When a surface Mo atom (bonded to 2 O and 10 Mo, and to F of the adsorbate; 1.1 Å below the adsorbate-free surface's top heavy atom) beside the adsorbed product of the step WF6 → WF5* + F* on p(2×1)-O/Mo(110) (0.5 ML, threefold hollow) (at a coverage of 0.89/nm²) is calculated with PBEsol ΔSCF on r2SCAN+rVV10 geometries (remark: its lab check passed, but had no case like this; the product may have lower forms), the binding energy Eb of the molybdenum 3d5/2 level with respect to the Fermi energy after calibration to one experimental line is 228.33 eV and the Mo 3d5/2 CLS relative to the substrate component is 0.43 eV.
We ran PBEsol ΔSCF on r2SCAN+rVV10 geometries on a Mo atom (in ClMoO2; bonded to 2 O and Cl, and to 3 O of the surface) of the adsorbed product of the step MoO2Cl2 → MoO2Cl* + Cl* on bare (110) surface of rutile SnO2 (at a coverage of 0.78/nm²) (remark: its lab check passed, but had no case like this; its calibration, in a metal, may not carry over; the product may have lower forms; less sure, as electrons probably drifted into a level that the hole pulls down; functionals disagree widely; less sure for a transition metal in a compound) and found that its Mo 3d5/2 XPS peak position on a binding-energy scale zeroed at the adsorbate-free surface's vacuum level and calibrated with one measured line is 238.30 eV.
When a Mo atom (in Cl2MoO2; bonded to 2 Cl and 2 O, and to 3 Al of the surface) of reacted MoO2Cl2 (split into ClMo (on Al), 2 × O (on Al) and Cl (on Al)) on bare Al(111) (coverage 0.91 per nm²) is calculated with RPBE ΔSCF on r2SCAN+rVV10 geometries (remark: its lab check passed, but had no case like this; its calibration, in a metal, may not carry over; other products may be lower; less sure for a transition metal in a compound), the binding energy Eb of the molybdenum 3d5/2 level with respect to the Fermi energy after calibration to one experimental line is 227.54 eV.
When a Mo atom (bonded to 2 O and 2 Cl, and to 2 O of the surface) of intact adsorbed MoO2Cl2 on clean monoclinic HfO2(001) surface (at a coverage of 0.95/nm²) is calculated with HSE06 ΔSCF on r2SCAN+rVV10 geometries (remark: its lab check passed, but had no case like this; the surface is metastable, as it has a lower form; partly dissociated, with a bond stretched by over 18%; its calibration, in a metal, may not carry over; at best metastable, as a reacted form is lower; a bond of the surface opens; less sure, as electrons probably drifted into a level that the hole pulls down; functionals disagree widely; less sure for a transition metal in a compound), the Mo 3d5/2 XPS peak position on a binding-energy scale zeroed at the adsorbate-free surface's vacuum level and calibrated with one measured line is 238.87 eV.